## TaNbO₅ (tantalum niobium oxide) (space group P2/m)
GGA-PBE results
remark: doubtful
hole effective mass (harmonic mean over directions): 5.438 m₀

## SnSSe, atomically thin sheet, +2.4% uniaxial strain along a shortest lattice vector
r²SCAN results
hole effective mass (harmonic mean over directions): 0.406 m₀
E_strain: 4.570 meV/atom
σ2D (uniaxial, tensile positive): 1.481 N/m

## ScGaO₃ (scandium gallium oxide) (space group R32), on the lattice of ScAlO3
r²SCAN results
remark: doubtful
hole effective mass (harmonic mean over directions): 2.409 m₀

## LaSc2S4Br (space group P4/mmm)
GGA-PBE results
hole effective mass (harmonic mean over directions): 0.623 m₀
polycrystalline shear modulus in the Voigt-Reuss-Hill approximation: 15.31 GPa
E_Hill: 41.99 GPa
single-crystal elastic constant C11: 87.50 GPa
single-crystal elastic constant C12: 58.59 GPa

## InSi₂VO₈ (space group I-4m2)
vdW-DF-C09 results
hole effective mass (harmonic mean over directions): 2.070 m₀

## BaCaTi2O6 (space group I-42m)
LDA results
remark: doubtful
hole effective mass (harmonic mean over directions): 1.163 m₀

## orthorhombic MgGeN₂ (space group Pna2₁)
vdW-DF-cx results
hole effective mass (harmonic mean over directions): 0.557 m₀

## TiO₂ (titanium oxide) (space group Pnma)
GLLB-SC results
remark: doubtful
hole effective mass (harmonic mean over directions): 3.575 m₀
experiment: TiO2 (anatase, I41/amd): hole mass = 0.8 m_e

## Ge₃N₄ (space group P31c)
AM05 results
remark: doubtful
hole effective mass (harmonic mean over directions): 1.391 m₀

## Ga3Al4PAs6 (space group Cm)
AM05 results
hole effective mass (harmonic mean over directions): 0.177 m₀

## AlNbO4 (space group Cmmm), +1% biaxial strain in the (001) plane
rSCAN results
hole effective mass (harmonic mean over directions): 1.732 m₀

## Ge₂Sc₂SeTe₄ (space group Cm)
LDA results
hole effective mass (harmonic mean over directions): 0.144 m₀

## In₂GeSiO₇ (space group Cm), -1.5% biaxial strain in the (001) plane
GGA-PBE results
remark: doubtful
hole effective mass (harmonic mean over directions): 2.459 m₀

## RbKBrI (space group P4/mmm), +1.2% biaxial strain in the (001) plane
PBE+D3 results
hole effective mass (harmonic mean over directions): 1.512 m₀

## Al₃PAsSb (space group Imm2)
r²SCAN results
hole effective mass (harmonic mean over directions): 0.271 m₀

## trigonal Se, +2% uniaxial strain along [11-20]
r2SCAN+D3(BJ) results
remark: doubtful
hole effective mass (harmonic mean over directions): 0.395 m₀
experiment: unstrained Se (trigonal, P3121): hole mass = 1.4 m_e (density-of-states)

## MgAs₂O₆ (space group P4₂/mnm)
SCAN results
hole effective mass (harmonic mean over directions): 1.577 m₀

## GeSi4C5 (space group I-4m2), -2.4% uniaxial strain along [110]
LDA results
hole effective mass (harmonic mean over directions): 0.486 m₀
E_strain: 6.124 meV/atom
uniaxial stress (tension positive): -7.737 GPa

## ordered ZnTe₀.₂₅Se₀.₇₅ (space group P-43m), at 4 GPa
PBEsol+D3 results
hole effective mass (harmonic mean over directions): 0.205 m₀

## In2SeS (space group P-3m1)
r2SCAN+D3(BJ) results
hole effective mass (harmonic mean over directions): 0.259 m₀

## GaScSi₂O₇ (space group C2), on the lattice of ScInSi2O7
GGA-PBEsol results
remark: doubtful
hole effective mass (harmonic mean over directions): 2.177 m₀

## Zr₃Si₅C₈ (space group P3m1), +2% uniaxial strain along [0001], other dimensions held
r²SCAN results
hole effective mass (harmonic mean over directions): 0.398 m₀

## In4Se3S, sheet
r²SCAN results
remark: doubtful
hole effective mass (harmonic mean over directions): 3.950 m₀

## Ba₂AlTaO₆ (barium aluminum tantalum oxide) (space group Fm-3m)
TPSS results
hole effective mass (harmonic mean over directions): 1.109 m₀